crystal & case & functional & remark & shortest distance from the molecule's O to the surface's Hf [angstrom] & shortest distance from the molecule's H to the surface's O [angstrom] & largest relative O–H bond length change (elongation) in the adsorbed molecule [%] & net QTAIM (Bader) charge of the adsorbed species [e] \\
\hline
amorphous HfO$_2$ film surface with an areal OH density of 6.7/nm² & acetic acid adsorbed, 1.19 nm² supercell & r²SCAN+rVV10 & one patch of a glass that a learned potential made & 2.34 & 1.51 & 7 & -0.03 \\